Computed values

formula & case & method & mean net Bader charge of Ce [e] & mean net Bader charge of Hf [e] & mean net Bader charge of Zr [e] & mean net Bader charge of O [e] \\
\hline
antipolar orthorhombic Pbca Hf$_{0.5}$Zr$_{0.5}$O$_{2}$ with a cerium cation fraction of 12.5% & epitaxially strained to the (001) plane of the polar phase at 0% biaxial strain, in its own lowest-energy orientation, single Hf$_{14}$Zr$_{14}$Ce$_{4}$O$_{64}$ SQS & r2SCAN+rVV10 & 2.41 & 2.73 & 2.69 & -1.34 \\